reaction Al(dmap)Cl2* → AlCl2* + dmap* on Al/Cu-terminated θ-CuAl2(101), dmap: 1-dimethylamino-2-propoxide by r2SCAN+rVV10//rev-vdW-DF2 (remark: this method puts whole depositions too far uphill) → energy of reaction with all species adsorbed separately 0.77 eV
reaction Hf(cyclo[C(CH2)CHCHCHCH])(MeCp)* → Hf(MeCp)* + cyclo[C(CH2)CHCHCHCH]* on Hf/N-terminated HfN(100) by RPBE//rev-vdW-DF2 (remark: this method puts whole depositions too far uphill; an adsorbate's ring lies on the surface, and has nearly left its metal) → energy of reaction with all species adsorbed separately 0.22 eV
CH₃CH₂CH₂* dissociation to CH₃CHCH₂* + H* at the (100) surface of rhodium by RPBE//rev-vdW-DF2 (remark: not checked against measurements) → energy of reaction with all species adsorbed separately -0.25 eV
the reaction N2O* → NO* + N* on Ir(111) precovered with 7.8 Cl per nm², 1.03 nm² cell by r2SCAN+rVV10//rev-vdW-DF2 (remark: not checked against measurements; the layer rearranges into a higher form than its reference, and a lower one may exist; the search may have missed a lower arrangement of the layer) → energy of reaction with all species adsorbed separately -0.57 eV